First-principles data

Compound & Space group & Functional & Mixing enthalpy with respect to I$\bar{4}$2d SnS$_{2}$ and I$\bar{4}$2d SiS$_{2}$ [meV per atom] \\
\hline
SnSiS$_{4}$ & I$\bar{4}$ & GGA-PBE & -17.79 \\